Computed values

At the harmonic transition-state theory on rev-vdW-DF2 level, MoOI3* dissociation to MoI3* + O* at the (110) surface of molybdenum (remark: this method missed its lab check on barriers; further bonds break past the saddle) shows a log10 of the forward rate constant in s⁻¹ at 200 °C of 11.9, a log10 of the forward rate constant in s⁻¹ at 300 °C of 12.0 and a log10 of the forward rate constant in s⁻¹ at 400 °C of 12.1.

At the harmonic transition-state theory on optB88-vdW//rev-vdW-DF2 level, the reaction H2* + I* → HI* + H* on Al-terminated Al3Ti(110) (remark: the same calculation in rev-vdW-DF2 missed its lab check on barriers) shows a base-10 logarithm of the per-site forward rate constant in s⁻¹ at 200 °C and unit coverages of -5.3, a base-10 logarithm of the per-site forward rate constant in s⁻¹ at 300 °C and unit coverages of -2.6, a base-10 logarithm of the per-site forward rate constant in s⁻¹ at 400 °C and unit coverages of -0.8 and a log10 of the site-normalized backward rate constant in s⁻¹ at unit coverages, 300 °C of 10.8.

At the harmonic transition-state theory on RPBE//rev-vdW-DF2 level, the reaction MoO(NH2)Cl4* → MoO(HCl)(NH)Cl3* on Mo/N-terminated β-Mo2N(001) shows a log10 of the forward rate constant in s⁻¹ at 200 °C of -4.0, a log10 of the forward rate constant in s⁻¹ at 300 °C of -0.9, a log10 of the forward rate constant in s⁻¹ at 400 °C of 1.3 and a log10 of the reverse rate coefficient in s⁻¹ at 300 °C of 0.8.

At the harmonic transition-state theory on r²SCAN+rVV10//rev-vdW-DF2 level, the reaction Ir(cyclo[CH2CHCHCHCHCH])(MeCp)* → Ir(MeCp)* + cyclo[CH2CHCHCHCHCH]* on Ir(111) (remark: the same calculation in rev-vdW-DF2 missed its lab check on barriers; the barrier may be far too high, as the path may not begin at the reactant's lowest pose) shows a log10 of the forward rate constant in s⁻¹ at 200 °C of 5.6, a log10 of the forward rate constant in s⁻¹ at 300 °C of 7.1, a log10 of the forward rate constant in s⁻¹ at 400 °C of 8.2 and a log10 of the site-normalized backward rate constant in s⁻¹ at unit coverages, 300 °C of -2.0.

At the harmonic transition-state theory on RPBE//rev-vdW-DF2 level, the elementary step SiF2CH3* → CH3* + SiF2* on Ni-terminated δ-phase Ni2Si(100) (b < a < c setting) (remark: no saddle was found on the path) shows a log10 of the forward rate constant in s⁻¹ at 200 °C of 8.0, a log10 of the forward rate constant in s⁻¹ at 300 °C of 9.1, a log10 of the forward rate constant in s⁻¹ at 400 °C of 9.8 and a log10 of the site-normalized backward rate constant in s⁻¹ at unit coverages, 300 °C of 12.7.

According to harmonic transition-state theory on rev-vdW-DF2, dissociation of adsorbed SiH2F2 into adsorbed SiH2F and an adsorbed F atom on Si-terminated MnP-type RhSi(011) (axes b < a < c) (remark: this method missed its lab check on barriers; further bonds break past the saddle) has a log10 of the forward rate constant in s⁻¹ at 200 °C of 8.8, a log10 of the forward rate constant in s⁻¹ at 300 °C of 9.5, a log10 of the forward rate constant in s⁻¹ at 400 °C of 9.9, a log10 of the site-normalized backward rate constant in s⁻¹ at unit coverages, 300 °C of 1.9 and a reactive sticking coefficient at 300 °C (log10) of -2.1.

At the harmonic transition-state theory on r²SCAN+rVV10//rev-vdW-DF2 level, the reaction AlH(CH3)2F* + RhF5* → Al(CH3)2F* + RhHF5* on Al/Rh-terminated RhAl(110) (remark: the same calculation in rev-vdW-DF2 missed its lab check on barriers; a pose with a barely broken bond is lower; only an estimate, as no saddle converged; further bonds break past the saddle) shows a base-10 logarithm of the per-site forward rate constant in s⁻¹ at 200 °C and unit coverages of -7.1, a base-10 logarithm of the per-site forward rate constant in s⁻¹ at 300 °C and unit coverages of -4.0 and a base-10 logarithm of the per-site forward rate constant in s⁻¹ at 400 °C and unit coverages of -1.8.

At the harmonic transition-state theory on optB88-vdW//rev-vdW-DF2 level, the elementary step TiBr3* → TiBr2* + Br* on the Si-terminated (210) surface of TiSi (cell with b < c < a) (remark: the same calculation in rev-vdW-DF2 missed its lab check on barriers) shows a log10 of the forward rate constant in s⁻¹ at 200 °C of 7.3, a log10 of the forward rate constant in s⁻¹ at 300 °C of 8.2, a log10 of the forward rate constant in s⁻¹ at 400 °C of 8.9 and a log10 of the site-normalized backward rate constant in s⁻¹ at unit coverages, 300 °C of 11.7.

At the harmonic transition-state theory on r²SCAN+rVV10//rev-vdW-DF2 level, the reaction Ru(acac)* + O* → Ru* + CH3C(O)2CHC(CH3)O* on Ru(10-11) (acac: acetylacetonate) (remark: the same calculation in rev-vdW-DF2 missed its lab check on barriers; close to its periodic image, so may depend on the cell's size; the saddle is only one stage's, and another may be higher; the barrier may be too low, as DFT didn't follow the whole path; DFT didn't follow the whole path; the saddle is mainly another motion than the bond's breaking) shows a base-10 logarithm of the per-site forward rate constant in s⁻¹ at 200 °C and unit coverages of -10.1, a base-10 logarithm of the per-site forward rate constant in s⁻¹ at 300 °C and unit coverages of -6.1 and a base-10 logarithm of the per-site forward rate constant in s⁻¹ at 400 °C and unit coverages of -3.4.

According to harmonic transition-state theory on optB88-vdW//rev-vdW-DF2, the surface reaction CH2CHCHCH2O(ads) + O(ads) → CH2CHCHCHO(ads) + OH(ads) on Rh(211) (remark: the same calculation in rev-vdW-DF2 missed its lab check on barriers) has a base-10 logarithm of the per-site forward rate constant in s⁻¹ at 200 °C and unit coverages of 0.6, a base-10 logarithm of the per-site forward rate constant in s⁻¹ at 300 °C and unit coverages of 2.7, a base-10 logarithm of the per-site forward rate constant in s⁻¹ at 400 °C and unit coverages of 4.2 and a log10 of the site-normalized backward rate constant in s⁻¹ at unit coverages, 300 °C of -5.5.

At the harmonic transition-state theory on rev-vdW-DF2 level, Al(CH3)2Cl(a) → Al(CH3)Cl(a) + CH3(a) at the Al-terminated RuAl(100) surface (remark: this method missed its lab check on barriers) shows a log10 of the forward rate constant in s⁻¹ at 200 °C of 3.9, a log10 of the forward rate constant in s⁻¹ at 300 °C of 5.6, a log10 of the forward rate constant in s⁻¹ at 400 °C of 6.7, a log10 of the site-normalized backward rate constant in s⁻¹ at unit coverages, 300 °C of 7.7 and a reactive sticking coefficient at 300 °C (log10) of 0.0.

At the harmonic transition-state theory on rev-vdW-DF2 level, NH2* dissociation to NH* + H* at the (111) surface of nickel (remark: this method missed its lab check on barriers) shows a log10 of the forward rate constant in s⁻¹ at 200 °C of 7.2, a log10 of the forward rate constant in s⁻¹ at 300 °C of 8.2, a log10 of the forward rate constant in s⁻¹ at 400 °C of 9.0 and a log10 of the site-normalized backward rate constant in s⁻¹ at unit coverages, 300 °C of 4.2.